| formula | system | theory | remark | result |
|---|---|---|---|---|
| amorphous indium zinc oxide with an atomic In:Zn ratio of 1:3 | O atom (neighbours Zn at 1.87 Å (which has 4 O), Zn at 1.92 Å (4 O), Zn at 1.96 Å (4 O); 3.88 Å from the defect) at an O vacancy holding one H (charge -1; as H on metal; the missing O was bonded to 1 In and 3 Zn; nearest metals In at 1.5 Å, Zn at 1.8 Å, Zn at 1.9 Å, Zn at 2.2 Å and In at 3.3 Å) | HSE06 on r2SCAN geometries | such values missed their lab check; a learned potential made the glass; it may ionize in a larger cell; metals trap two of the electrons, and in HSE06 such forms are almost never as stable as charge +1 | ¹⁷O quadrupolar coupling constant C_Q 4.38 MHz; electric field gradient asymmetry parameter 0.65 |
| amorphous indium gallium oxide with an atomic In:Ga ratio of 2:1 | O atom (bonded to 2 In and 1 Ga; 2.71 Å from the defect) at an O vacancy holding one H (charge -1; as H on metal; the missing O was bonded to 4 In; nearest metals In at 2.1 Å, In at 2.2 Å, In at 2.3 Å, In at 2.4 Å and Ga at 2.7 Å) | LAK on r2SCAN geometries | such values missed their lab check; a learned potential made the glass; it may ionize in a larger cell; metals trap two of the electrons, and in HSE06 such forms are almost never as stable as charge +1 | ¹⁷O quadrupolar coupling constant C_Q 5.37 MHz |
| amorphous indium zinc oxide with an atomic In:Zn ratio of 5:1 | O atom (bonded to 4 In at 2.13 to 2.23 Å), quenched structure 7, no defects | LAK on r2SCAN geometries | such values missed their lab check; a learned potential made the glass; the sign means little, as η is near 1 | ¹⁷O quadrupolar coupling constant C_Q 2.21 MHz |
| amorphous In-Ga oxide (In:Ga = 1:5) | O atom (bonded to 2 In and 1 Ga at 1.82 to 2.13 Å), defect-free, quenched sample 7 | r2SCAN with semicore states | such values missed their lab check; a learned potential made the glass | ¹⁷O quadrupolar coupling constant C_Q 5.03 MHz |